- Rh5HgGa4 [P4/mmm]: r2SCAN meta-GGA calculated density 11.62 g/cm³, energy above the lowest-energy combination of other phases -10 meV per atom, E_coh 4.51 eV atom⁻¹, DOS at the Fermi level 0.23 per eV per atom
- KLuO2 [R-3m]: r2SCAN meta-GGA volume 15.2 Å³/atom
- K5BrCl4 [R-3m]: TDDFT on the F centre (PBE0, in an embedded cluster) mean F-center absorption energy (TDDFT) 2.40 eV, lowest F-center absorption energy (TDDFT) 2.23 eV, energy splitting ΔE of the F center's optical absorption band in TDDFT 0.26 eV
- chalcopyrite CdSnSb2 (110): r²SCAN+rVV10 E_vac − E_VBM 4.80 eV